Computed values

We ran r2SCAN+D3(BJ) on a freestanding sheet of Mo₃NbS₈ [Cm, #8] (2 layers) and found that its cleavage energy is 0.52 J/m^2.